Calculated properties

According to GGA-PBE, Nb<sub>2</sub>CN (R-3m) has an electronic density of states near the Fermi level (within about 0.2 eV) of 0.311 states/eV per atom and a ⟨v<sub>F</sub>⟩ of 7.219 10⁵ m/s.
According to DFT-LDA, VGaTe<sub>4</sub> (P-6m2) has an electronic density of states near the Fermi level (within about 0.2 eV) of 0.902 states/eV per atom, a degree of spin polarisation around E<sub>F</sub> of -17.20 % and a maximum atom-resolved spin moment of 0.420 μB.
According to rSCAN, V<sub>2</sub>ZrN<sub>3</sub> (I4/mmm) has an electronic density of states near the Fermi level (within about 0.2 eV) of 0.627 states/eV per atom.
At the vdW-DF2 level, CrBiS<sub>2</sub>Br<sub>2</sub> (Pmm2) (under uniaxial strain of +1.2% in the [010] direction) shows an electronic density of states near the Fermi level (within about 0.2 eV) of 0.241 states/eV per atom, a degree of spin polarisation around E<sub>F</sub> of 99.50 % and a maximum atom-resolved spin moment of 3.190 μB.
According to GGA-PBEsol, NiAs-type NiS (+1.2% biaxial strain parallel to (0001)) has an electronic density of states near the Fermi level (within about 0.2 eV) of 0.634 states/eV per atom, a ⟨v<sub>F</sub>⟩ of 3.648 10⁵ m/s, a ΔE vs. the undeformed cell of 2.720 meV per atom and an average in-plane normal stress (+ tensile, − compressive) of 2.979 GPa.
According to GGA-PBEsol, hcp Cu (P6<sub>3</sub>/mmc) (+1% biaxial strain parallel to (0001)) has an electronic density of states near the Fermi level (within about 0.2 eV) of 0.323 states/eV per atom, a ⟨v<sub>F</sub>⟩ of 9.975 10⁵ m/s, a ΔE vs. the undeformed cell of 2.215 meV per atom and an average in-plane normal stress (+ tensile, − compressive) of 3.007 GPa.
According to r2SCAN meta-GGA, Fe<sub>2</sub>La (Fd-3m) (FM) has an electronic density of states near the Fermi level (within about 0.2 eV) of 0.935 states/eV per atom, a degree of spin polarisation around E<sub>F</sub> of -55.07 % and a maximum atom-resolved spin moment of 2.432 μB.
According to DFT-LDA, CoTaSe2Te2 (P-6m2) has an electronic density of states near the Fermi level (within about 0.2 eV) of 0.867 states/eV per atom.